Computed values

With DFT-r2SCAN, we obtain for monoclinic Ga1 S3 Se2 Y6 [#12] a real relative permittivity (n² − k²) at 633 nm of 0.20 and an optical dielectric constant (imaginary part, 633 nm) of 7.9.
Calculations on ScZn2Ga [P4/mmm] with DFT-r2SCAN yield a real relative permittivity (n² − k²) at 633 nm of 2.3 and an optical dielectric constant (imaginary part, 633 nm) of 18.
With DFT-r2SCAN, we obtain for tetragonal Ba1 In4 Pd4 [#87] a real relative permittivity (n² − k²) at 633 nm of -5.3 and an optical dielectric constant (imaginary part, 633 nm) of 8.8.
With DFT-r2SCAN, we obtain for tetragonal Al1 Li1 Pt2 [#139] a real relative permittivity (n² − k²) at 633 nm of -9.9 and an optical dielectric constant (imaginary part, 633 nm) of 17.